Simulation summary

| formula | case | functional | remark | result |
|---|---|---|---|---|
| dried amorphous SiO<sub>2</sub> substrate with exposed, strained silicon sites and 1.4 × 10¹⁴ free OH groups per cm² | surface Si atom (bonded to H and 3 O; 1.4 Å below the adsorbate-free surface's top heavy atom) beside reacted SiH2I2 (split into HI2Si (on O) and H (on Si)), surface concentration Γ = 0.69 nm⁻² | r2SCAN ΔSCF on r2SCAN+rVV10 geometries | its lab check passed, but had no case like this; one small patch, and a learned potential made the glass; the surface is metastable, as it has a lower form; other products may be lower | Si 2p3/2 core-level binding energy (CLBE, from the surface's pre-adsorption vacuum level, aligned to one measured peak) 108.47 eV; Si 2p3/2 chemical shift referenced to the substrate's own Si 2p3/2 line -0.34 eV; Si 2p3/2 CLS in the initial-state approximation, relative to the substrate peak -0.37 eV; Si 2p3/2 XPS shift due to final-state effects, measured from the substrate's own peak 0.03 eV |
| F–Si(111) (one Si–F bond per top-layer atom) | surface Si atom (bonded to 3 Si, and to Cl of the adsorbate; 1.6 Å below the adsorbate-free surface's top heavy atom) beside reacted HfCl4 (split into Cl3FHf (with F from the slab, on F) and Cl (on Si)), surface concentration Γ = 0.87 nm⁻² | HSE06 ΔSCF on r2SCAN+rVV10 geometries | its lab check passed, but had no case like this; an idealized termination; other products may be lower | Si 2p3/2 core-level binding energy (CLBE, from the surface's pre-adsorption vacuum level, aligned to one measured peak) 106.93 eV; Si 2p3/2 chemical shift referenced to the substrate's own Si 2p3/2 line 0.75 eV |
| NiSi(010) (clean surface, Pnma indexing, b = shortest axis) | surface Si atom (bonded to 4 Ni and Si, and to N of the adsorbate; level with the adsorbate-free surface's top heavy atom) beside intact adsorbed NH3, surface concentration Γ = 0.89 nm⁻² | PBEsol ΔSCF on r2SCAN+rVV10 geometries | its lab check passed, but had no case like this; the thin slab distorts; the surface is metastable, as it has a lower form | Si 2p3/2 core-level binding energy relative to E<sub>F</sub> (calibrated against one experimental peak) 100.07 eV; Si 2p3/2 chemical shift referenced to the substrate's own Si 2p3/2 line 0.30 eV |
| clean Si-Co-Si trilayer-terminated CoSi<sub>2</sub>(111) | Si atom (in H7NSi3; bonded to 3 H and N) of reacted trisilylamine (split into H7NSi3 (on Co and Si), H (on Co) and H (on Co and Si)), surface concentration Γ = 0.91 nm⁻² | PBEsol ΔSCF on r2SCAN+rVV10 geometries | its lab check passed, but had no case like this; other products may be lower | Si 2p3/2 core-level binding energy relative to E<sub>F</sub> (calibrated against one experimental peak) 101.00 eV; Si 2p3/2 chemical shift referenced to the substrate's own Si 2p3/2 line 1.42 eV |
| bare (0001) β-Si<sub>3</sub>N<sub>4</sub> | surface Si atom (bonded to 3 N, and to S of the adsorbate; 0.1 Å below the adsorbate-free surface's top heavy atom) beside reacted H2S (split into SH (on Si) and H (on N)), surface concentration Γ = 0.67 nm⁻² | r2SCAN ΔSCF on r2SCAN+rVV10 geometries | its lab check passed, but had no case like this; the surface is metastable, as it has a lower form; other products may be lower | Si 2p3/2 core-level binding energy (CLBE, from the surface's pre-adsorption vacuum level, aligned to one measured peak) 107.12 eV; Si 2p3/2 chemical shift referenced to the substrate's own Si 2p3/2 line 0.31 eV; Si 2p3/2 CLS in the initial-state approximation, relative to the substrate peak 0.30 eV; Si 2p3/2 XPS shift due to final-state effects, measured from the substrate's own peak 0.01 eV |
| bare, unpassivated (001) surface of the C54 polymorph of TiSi<sub>2</sub> | surface Si atom (bonded to 2 Si and 4 Ti, and to C of the adsorbate; 0.1 Å above the adsorbate-free surface's top heavy atom) beside intact adsorbed pyrrole, surface concentration Γ = 0.64 nm⁻² | r2SCAN ΔSCF on r2SCAN+rVV10 geometries | its lab check passed, but had no case like this; the thin slab distorts; the surface is metastable, as it has a lower form | Si 2p3/2 core-level binding energy relative to E<sub>F</sub> (calibrated against one experimental peak) 99.27 eV; Si 2p3/2 chemical shift referenced to the substrate's own Si 2p3/2 line 0.30 eV; Si 2p3/2 CLS in the initial-state approximation, relative to the substrate peak 0.25 eV; Si 2p3/2 XPS shift due to final-state effects, measured from the substrate's own peak 0.05 eV |